Computed values

Ba4Pb2HfO8 (I4/mmm) by DFT-HSE06 (remark: doubtful: the cell and its end members may not have kept one structure) -> Ba6HfO8–Pb6HfO8 mixing energy (Fm-3m endmembers as reference) -16.06 meV atom⁻¹